DFT results

| Compound | Symmetry | Method | Remark | Theoretical E_g^dir [eV] |
|---|---|---|---|---|
| InGa3AlAs5 | Imm2 | PBE | doubtful: the gap is so narrow that the bands may be crossed or inverted | 0.092 |